formula & space group & system & theory & remark & result \\
\hline
pristine TiN (100) facet & - & C atom (bonded to 3 F and C) of intact adsorbed CF3COOH, coverage 0.86 per nm² & PBEsol ΔSCF on r2SCAN+rVV10 geometries & not checked against measurements; at best metastable, as a reacted form is lower & core-level C 1s binding-energy shift (relative to C bonded to 3 F and C in gaseous CF3COOH, after adding the adsorbate-free surface's work function) -3.63 eV \\
α-cristobalite SiO2(101) with 4.9 single silanols per nm² & - & C atom (in C4H13N2OZr; bonded to 3 H and N; C-N 1.45 Å) of the adsorbed product of the step O-Zr(NMe2)3* + H2O → O-Zr(NMe2)2(OH)* + HNMe2 (earlier: Zr(NMe2)4 binds at O-H and loses NMe2 as HNMe2), coverage 0.61 per nm² & HSE06 ΔSCF on r2SCAN+rVV10 geometries & not checked against measurements; the product may have lower forms & core-level C 1s binding-energy shift (relative to C bonded to 3 H and N in gaseous Zr(NMe2)4) 0.64 eV \\
Si(100)-(2×1), with one Cl on each dimer atom & - & C atom (in C4H12HfO4; bonded to 3 H and O; one of 4 alike) of reacted Hf(OMe)4 (turned into C4H12Cl2HfO4 (with Cl2 from the slab, on Si)), coverage 0.85 per nm² & r2SCAN ΔSCF on r2SCAN+rVV10 geometries & not checked against measurements; other products may be lower & core-level C 1s binding-energy shift (relative to C bonded to 3 H and O in gaseous Hf(OMe)4) -0.23 eV; initial-state part of the C 1s shift (relative to C bonded to 3 H and O in gaseous Hf(OMe)4) 0.94 eV; final-state (screening) part of the C 1s shift (relative to C bonded to 3 H and O in gaseous Hf(OMe)4) -1.17 eV \\
bare (0001)-oriented ruthenium surface & - & C atom (bonded to 3 H and Al, and to Ru of the surface; one of 2 alike) of intact adsorbed AlMe2(OiPr), coverage 0.99 per nm² & r2SCAN ΔSCF on r2SCAN+rVV10 geometries & not checked against measurements; at best metastable, as a reacted form is lower & core-level C 1s binding-energy shift (relative to C bonded to 3 H and Al in gaseous AlMe2(OiPr), after adding the adsorbate-free surface's work function) -1.03 eV; initial-state part of the C 1s shift (relative to C bonded to 3 H and Al in gaseous AlMe2(OiPr), after adding the adsorbate-free surface's work function) 1.85 eV; final-state (screening) part of the C 1s shift (relative to C bonded to 3 H and Al in gaseous AlMe2(OiPr), after adding the adsorbate-free surface's work function) -2.88 eV \\
(2×2) phase of fcc-site O on Ir(111) at 1/4 ML coverage & - & C atom (bonded to 2 H, C and Al; one of 3 alike) of intact adsorbed AlEt3, coverage 0.98 per nm² & RPBE ΔSCF on r2SCAN+rVV10 geometries & not checked against measurements; at best metastable, as a reacted form is lower & core-level C 1s binding-energy shift (relative to C bonded to 2 H, C and Al in gaseous AlEt3, after adding the adsorbate-free surface's work function) -1.20 eV \\
H-terminated Si0.5Ge0.5(100)-(2×1) (one H per dimer atom) & - & C atom (in C5H11O2; bonded to H, 2 O and C) of reacted tBuCOOH (turned into C5H11O2 (with H from the slab, on Si)), coverage 0.82 per nm² & r2SCAN ΔSCF on r2SCAN+rVV10 geometries & not checked against measurements; one random arrangement of the alloy; other products may be lower & core-level C 1s binding-energy shift (relative to C bonded to 2 O and C in gaseous tBuCOOH) -2.26 eV; initial-state part of the C 1s shift (relative to C bonded to 2 O and C in gaseous tBuCOOH) -0.27 eV; final-state (screening) part of the C 1s shift (relative to C bonded to 2 O and C in gaseous tBuCOOH) -1.99 eV \\
clean monoclinic HfO2(-111) surface & - & C atom (in C3H9Si; bonded to 3 H and Si; one of 3 alike) of reacted SiMe3(NHSiMe3) (split into C3H9Si (on O) and C3H10NSi (on Hf)), coverage 0.76 per nm² & PBEsol ΔSCF on r2SCAN+rVV10 geometries & not checked against measurements; other products may be lower & core-level C 1s binding-energy shift (relative to C bonded to 3 H and Si in gaseous SiMe3(NHSiMe3)) -0.13 eV \\
4H-SiC & #186 & B_Si-O_i complex, 4H polytype, charge -1, on the Si site with 4 C at 1.89 to 1.90 Å, atom: C with 1 O at 1.42 Å and 3 Si at 1.85 to 1.86 Å, 1.4 Å from the defect & HSE06 ΔSCF on r2SCAN geometries & such values missed their lab check & core-level C 1s binding-energy shift (relative to the same site in the perfect crystal) 0.54 eV; core-level C 1s binding-energy shift (relative to the mean over C's sites in the perfect crystal) 0.57 eV \\
β-Si3N4(0001) with 6.0 NH2 and 6.0 NH per nm² & - & C atom (in C5H15N2Si; bonded to 3 H and Si) of the adsorbed product of the step N-H* + SiMe2(NMe2)2 → N-SiMe(NMe2)2* + CH4, coverage 0.67 per nm² & PBEsol ΔSCF on r2SCAN+rVV10 geometries & not checked against measurements; the product may have lower forms & core-level C 1s binding-energy shift (relative to C bonded to 3 H and Si in gaseous SiMe2(NMe2)2) -1.39 eV \\
bare Pnma-NiSi(010) (shortest cell edge along b) & - & C atom (bonded to H, N and 2 C; one of 2 alike) of intact adsorbed SiH3(NiPr2), coverage 0.89 per nm² & PBEsol ΔSCF on r2SCAN+rVV10 geometries & not checked against measurements; the thin slab distorts; the surface is metastable, as it has a lower form & core-level C 1s binding-energy shift (relative to C bonded to H, N and 2 C in gaseous SiH3(NiPr2), after adding the adsorbate-free surface's work function) -0.51 eV \\
hydroxylated α-Al2O3(0001) termination with 15.3 μ-OH/nm² & - & C atom (in C2H6Ga; bonded to 3 H and Ga; one of 2 alike) of the adsorbed product of the step O-H* + GaMe3 → O-GaMe2* + CH4, coverage 0.73 per nm² & HSE06 ΔSCF on r2SCAN+rVV10 geometries & not checked against measurements; the product may have lower forms & core-level C 1s binding-energy shift (relative to C bonded to 3 H and Ga in gaseous GaMe3) -1.36 eV \\
pristine NiAl (110) facet & - & C atom (bonded to 3 H and Al; one of 2 alike) of intact adsorbed AlMe2Cl, coverage 1.08 per nm² & PBEsol ΔSCF on r2SCAN+rVV10 geometries & not checked against measurements & core-level C 1s binding-energy shift (relative to C bonded to 3 H and Al in gaseous AlMe2Cl, after adding the adsorbate-free surface's work function) -2.26 eV \\
ordered Hf0.5Zr0.5O2 & #7 & C_O-C_O complex, polar orthorhombic phase, Hf and Zr in alternate (001) planes, charge -2, on the O site with 2 Hf at 2.12 to 2.24 Å and 2 Zr at 2.15 to 2.26 Å and the O site with 2 Zr at 2.03 to 2.16 Å and 1 Hf at 2.13 Å, atom: C with 1 C at 1.52 Å, 3 Zr at 2.16 to 2.74 Å and 1 Hf at 2.24 Å, part of the defect & HSE06 ΔSCF on r2SCAN geometries & such values missed their lab check & core-level C 1s binding-energy shift (relative to C on O's site at charge -2) 1.85 eV \\
bare (110)-oriented molybdenum surface & - & C atom (bonded to 3 H and N; one of 4 alike) of intact adsorbed SiMe2(NMe2)2, coverage 0.89 per nm² & r2SCAN ΔSCF on r2SCAN+rVV10 geometries & not checked against measurements; at best metastable, as a reacted form is lower & core-level C 1s binding-energy shift (relative to C bonded to 3 H and N in gaseous SiMe2(NMe2)2, after adding the adsorbate-free surface's work function) -0.36 eV; initial-state part of the C 1s shift (relative to C bonded to 3 H and N in gaseous SiMe2(NMe2)2, after adding the adsorbate-free surface's work function) 2.11 eV; final-state (screening) part of the C 1s shift (relative to C bonded to 3 H and N in gaseous SiMe2(NMe2)2, after adding the adsorbate-free surface's work function) -2.47 eV \\
bare non-crystalline InGaZnO4 & - & C atom (bonded to 3 H and Al, and to In of the surface) of intact adsorbed AlMe3, coverage 0.86 per nm² & HSE06 ΔSCF on r2SCAN+rVV10 geometries & not checked against measurements; one small patch, and a learned potential made the glass; at best metastable, as a reacted form is lower & core-level C 1s binding-energy shift (relative to C bonded to 3 H and Al in gaseous AlMe3) 0.15 eV \\
surface-hydroxylated m-ZrO2(-111) (4.5 OH_br/nm²) & - & C atom (in C12H33HfN4; bonded to 3 H and C; one of 4 alike) of reacted Hf(NEtMe)4 (turned into C12H33HfN4 (with H from the slab, on O and Zr)), coverage 0.75 per nm² & r2SCAN ΔSCF on r2SCAN+rVV10 geometries & not checked against measurements; other products may be lower & core-level C 1s binding-energy shift (relative to C bonded to 3 H and C in gaseous Hf(NEtMe)4) -0.84 eV; initial-state part of the C 1s shift (relative to C bonded to 3 H and C in gaseous Hf(NEtMe)4) 0.48 eV; final-state (screening) part of the C 1s shift (relative to C bonded to 3 H and C in gaseous Hf(NEtMe)4) -1.32 eV \\
bare (111)-oriented copper surface & - & C atom (bonded to 2 F and C, and to Cu of the surface; one of 2 alike) of intact adsorbed hexafluorobutadiene, coverage 1.14 per nm² & RPBE ΔSCF on r2SCAN+rVV10 geometries & not checked against measurements & core-level C 1s binding-energy shift (relative to C bonded to 2 F and C in gaseous C4F6, after adding the adsorbate-free surface's work function) -3.66 eV \\
4H-SiC with SiO2 films on its polar faces & - & C atom (bonded to 1 H at 1.12 Å and 3 Si at 1.91 to 1.96 Å; bonded to the added H; 0.5 Å into the 4H-SiC from the interface at the C face (000-1) of 4H-SiC) at interstitial H (charge +1; at the interface at the C face (000-1) of 4H-SiC) in a stack & PBEsol ΔSCF on HSE06 geometries & atoms' shifts narrowly missed their lab check; one small model of the interface & core-level C 1s binding-energy shift (relative to the same atom without the defect) 1.62 eV; initial-state part of the C 1s shift (relative to the same atom without the defect) 1.65 eV; final-state (screening) part of the C 1s shift (relative to the same atom without the defect) -0.03 eV \\
pristine MgO (100) facet & - & C atom (bonded to 3 H and Al; one of 2 alike) of intact adsorbed AlMe3, coverage 0.71 per nm² & HSE06 ΔSCF on r2SCAN+rVV10 geometries & not checked against measurements & core-level C 1s binding-energy shift (relative to C bonded to 3 H and Al in gaseous AlMe3) -1.69 eV \\